{"compound": "alpha-aluminium oxide", "space_group": "R-3c", "system": "C_{Al}, charge 0, spin 1/2, about C3 symmetry, nucleus: Al with 6 O at 1.86 to 1.96 Å, 5.72 Å from the atom with the most spin, mean of 3 alike", "method": "DD-PBE0 on HSE06 geometries", "remark": "the isotropic part lacks core polarization", "isotropic component of the aluminum-27 hyperfine interaction [MHz]": 1.84, "axial part b of the aluminum-27 hyperfine interaction (A∥ = A_iso + 2b) [MHz]": 0.20}